Calculated properties

amorphous Si$_{2}$N$_{2}$O substrate exposing 1.7 NH$_{2}$, 3.4 OH and 3.4 NH sites per square nanometer, tetrakis(dimethylamido)hafnium adsorbed, surface cell area 1.18 nm² by r2SCAN+rVV10 (remark: crowded by its periodic images; one patch of a glass that a learned potential made; the adsorbed molecule has a nearly broken bond; the slab has a lower form) => shortest distance from the molecule's N to the surface's Si 1.85 Å, shortest distance from the molecule's Hf to the surface's N 2.29 Å, shortest distance from the molecule's N to the surface's H 1.61 Å, elongation of the molecule's most stretched Hf-N bond on adsorption 21 %, net Bader charge of the adsorbed molecule 0.03 e
amorphous Si3N4 with 4.3 F and 4.3 NH per nm², (cyclopentadienyl)tris(dimethylamido)hafnium adsorbed, 1.16 nm² cell by r2SCAN+rVV10 (remark: one patch of a glass that a learned potential made; the adsorbed molecule has a nearly broken bond; the slab has a lower form) => shortest distance from the molecule's N to the surface's Si 1.93 Å, shortest distance from the molecule's Hf to the surface's N 2.32 Å, elongation of the molecule's most stretched Hf-N bond on adsorption 20 %, net Bader charge of the adsorbed molecule 0.01 e